Computed values

Within r2SCAN ΔSCF, a Zn atom (neighbours O at 1.92, 1.97 and 2.01 Å; H at 1.63 Å; nearest metal Zn at 2.93 Å; 1.63 Å from the defect) at an O vacancy holding one H (charge -1; as H on metal; the missing O was bonded to 4 Zn; nearest metals Zn at 1.9 Å, Zn at 2.0 Å, Zn at 2.1 Å, Zn at 2.2 Å and Zn at 3.4 Å) in a-GaZnO (Ga:Zn = 1:5) (remark: not checked against measurements; a learned potential made the glass; it may ionize in a larger cell; metals trap two of the electrons, and in HSE06 such forms are almost never as stable as charge +1; without the cell's charged background, about 0.2 eV higher per unit of positive charge) is found to have a Zn 2p chemical shift in binding energy, referenced to the average of all Zn sites in the defect-free film of -0.22 eV.
A neutral O atom on P's site in H:InP(001)-2×2 (1.39 nm² periodic cell with one H atom on every dimer) was studied in r2SCAN+rVV10 (remark: includes a rearrangement of the surface; the dopant has lost some of that site's bonds), where its mean length of the O atom's bonds to the host (in the top atomic layer (a covered site)) equals 2.22 Å.
TiF2 adsorbed on Al-terminated Al3Ti(110) precovered with 10.7 C per nm² (1.4 nm² cell) was studied in optB88-vdW//rev-vdW-DF2 (remark: the same calculation in rev-vdW-DF2 missed its lab check on clean surfaces; the surface itself rearranges; the layer rearranges into a lower form than its reference; an adsorbed state may be short-lived; the layer has a lower arrangement that the search missed; may include a further rebuilding of the surface), where its reaction energy of formation from solid titanium, gaseous HF and gaseous H₂ equals -6.26 eV and its adsorption energy relative to that on the clean surface (positive = destabilized) equals -2.30 eV.
Within DFT-HSE06, N on Si's site with added H near the interface of SiO2 on Si(001) (model 3) (0.8 Å into the amorphous SiO2 from interface 1) (remark: one site in one model; this method missed its lab check) is found to have a one third of the trace of the 29Si hyperfine tensor A, atom with the most spin, charge state -1 of -335.5 MHz.
An In atom (neighbours O at 2.06, 2.10, 2.14, 2.24 and 2.27 Å; nearest metal Zn at 3.22 Å; 2.65 Å from the defect) at interstitial H (charge +1; as a hydroxyl; nearest metals In at 2.5 Å, Ga at 2.6 Å, In at 2.7 Å, In at 2.7 Å and In at 2.7 Å) in amorphous In-Ga-Zn oxide (In:Ga:Zn = 3:1:1) was studied in LAK on r2SCAN geometries (remark: such values missed their lab check, which had only other elements; a learned potential made the glass), where its ¹¹⁵In NMR quadrupolar coupling parameter C_Q equals -193 MHz and its EFG asymmetry parameter η equals 0.21.
Within PBEsol on r2SCAN geometries, the recoil ejection of MoCl from the surface of monolayer MoS₂ with Cl substituting for S at 2.9 per nm² (Mo at z_top − 1.90 Å (z_top = highest atom), MoCl kicked as one unit along the outward normal with its shared ligands, bonded to the surface via 4 Mo-S, 1 Mo-Cl and 2 Cl-Mo, A = 1.40 nm², T = 0 K) (remark: not checked against measurements) is found to have a neutral MoCl removal energy at frozen geometry of 10.62 eV.
Within PBEsol on HSE06 geometries, substitutional C on the P site paired with substitutional C on the P site in InP (charge +1, spin 1/2, about Cs symmetry, nucleus: In with 1 C at 2.35 Å, 2 P at 2.61 Å and 1 In at 3.08 Å, 3.75 Å from the atom with the most spin) (remark: this charge is never the stable one; the isotropic part lacks core polarization) is found to have an A_iso(¹¹⁵In) of 959 MHz and a ¹¹⁵In anisotropic HF coupling A_aniso (A∥ = A_iso + 2A_aniso) of 22.9 MHz.
Within DD-PBE0 on HSE06 geometries, a vacancy on the O sublattice paired with H in an interstitial position in zircon (ZrSiO₄) (charge 0, spin 1/2, about Cs symmetry, nucleus: O with 1 Si at 1.62 Å and 2 Zr at 2.12 to 2.25 Å, 4.42 Å from the atom with the most spin, mean of 2 alike) (remark: this charge is never the stable one) is found to have an isotropic hyperfine interaction with the oxygen-17 nucleus of -15.7 MHz, an anisotropic part b of the ¹⁷O hyperfine interaction (A∥ = a_iso + 2b) of -1.75 MHz and a N↑ − N↓ in the atom's Voronoi cell of 0.011 electrons.
Within PBEsol on HSE06 geometries, substitutional Co on the Mg site in MgO (charge -1, spin 1, about Oh symmetry, nucleus: Mg with 6 O at 2.01 to 2.11 Å, 4.22 Å from the atom with the most spin, mean of 6 alike) is found to have an e²qQ/h for ²⁵Mg of -3.93 MHz and a N↑ − N↓ in the atom's Voronoi cell of 0.004 electrons.
the reaction H₂O₂* + O* → OOH* + OH* on Mo(110) precovered with 10.7 O per nm² (in-plane cell area 1.12 nm²) was studied in r2SCAN+rVV10//rev-vdW-DF2 (remark: not checked against measurements; an adsorbed state may be short-lived; a bond is so stretched that an adsorbate may be little more than its pieces; a pose with a barely broken bond is lower; includes a transfer of charge that depends on the cell, and is probably overstated; the layer has a lower arrangement that the search missed), where its ΔrE for separately adsorbed species equals -0.62 eV.
the gas-phase protolysis SiH(CH3)(NH2)2 + NH3 → SiH(NH2)3 + CH4 was studied in CCSD(T)//ωB97X-D3(BJ) (remark: the same calculation in ωB97M-V missed its lab check on activation energies), where its Δ‡H at 298 K (singlet PES, referenced to separated reactants) equals 169.0 kJ mol⁻¹.
The reaction AsH2* → AsH* + H* (decomposition of an adsorbed fragment; the group's H moves to a surface Si atom that is two bonds from its site, and its As atom bonds to a surface Ge atom that is two bonds from its site) at the two atoms of one dimer (Si-AsH2 and Si-H) on otherwise uncovered Si₀.₅Ge₀.₅(001)-2×1, commensurate with the silicon lattice at −2.0% strain (A = 2.36 nm² per surface cell) was studied in r2SCAN+rVV10 (remark: a state with two lone dangling bonds may have a lower, spin-polarized form; one random arrangement of the alloy; the reference surface relaxed to a lower form), where its interatomic distance of the newly created H-Si bond in the reaction product equals 1.49 Å and its interatomic distance of the newly created As-Ge bond in the reaction product equals 2.59 Å.
The etch step (*Si)2SiBr2 + H2O(g) → (*Si)SiBr2(OH) + *SiH (H2O breaking the Si-Si back bond; once the site has reacted with 1 Br2) on bromine-passivated Si(100)-2×1 surface with one bromine atom on each dimer atom (simulation cell of 1.18 nm²) was studied in transition-state theory on r2SCAN+rVV10 (remark: this method missed its lab check on barriers; includes the strain of a crowded layer; one ligand starts as a bridge to another atom; other bonds change too), where its log10(r/s⁻¹) for barrier crossing per vacant site from the gas at 1 Torr and 25 °C equals -5.0, its log10(r/s⁻¹) for barrier crossing per vacant site from the gas at 1 Torr and 250 °C equals -2.5, its log10(r/s⁻¹) for barrier crossing per vacant site from the gas at 1 Torr and 600 °C equals -1.0, its log base 10 of the per-second reaction rate constant of the adsorbed species at 25 °C equals 0.9 and its log base 10 of the per-second reaction rate constant of the adsorbed species at 250 °C equals 4.8.
Ge-H scission by F⁻(aq) (SiGe model cluster: Ge(SiH₃)₃-H) (3 additional explicit water molecules, 1 M etchant, direct pathway without adduct formation) was studied in ωB97M-V/SMD//B3LYP-D4 (remark: this method missed its lab check; a lower path may exist; ωB97M-V's barriers for Ge and SiGe are far above those from measured etch rates), where its gas-phase electronic energy component of the Gibbs free energy of activation at 25 °C equals 80.2 kJ mol⁻¹, its continuum solvation contribution to the Gibbs energy of activation at 25 °C equals 50.8 kJ mol⁻¹, its ZPE contribution to ΔG‡ at 25 °C equals -3.1 kJ mol⁻¹ and its thermal enthalpy contribution to the Gibbs free energy of activation at 25 °C equals -0.3 kJ mol⁻¹.
Within DFT (LDA), an α-In2Se3-type monolayer of Al2Se3 in its polar form (the polar form is taken with its fourfold metal below and sixfold above, in an applied vertical field D/ε0, positive upward, atoms held fixed, steps are vacuum above minus below, without the applied field's own drop) (remark: not checked against measurements) is found to have an electrostatic potential step Δφ at -2 V/nm of -3407.5 mV, an electrostatic potential step Δφ at -1 V/nm of -2610.5 mV, an electrostatic potential step Δφ at -0.4 V/nm of -2132.1 mV, an electrostatic potential step Δφ at 0 V/nm of -1813.1 mV, an electrostatic potential step Δφ at 0.4 V/nm of -1493.9 mV and an electrostatic potential step Δφ at 1 V/nm of -1014.9 mV.
Within transition-state theory on PBEsol, a lone Cr adatom at a step of Rh(100) whose edge runs along a close-packed row (remark: the same calculation in r2SCAN+rVV10 missed its lab check on barriers; functionals disagree on its spin) is found to have a Γ_edge per path for hops along the step foot at 25 °C of 48 s⁻¹, a Γ_edge per path for hops along the step foot at 100 °C of 8000 s⁻¹, a Γ_edge per path for hops along the step foot at 250 °C of 2.7e+06 s⁻¹ and a Γ_edge per path for hops along the step foot at 400 °C of 7e+07 s⁻¹.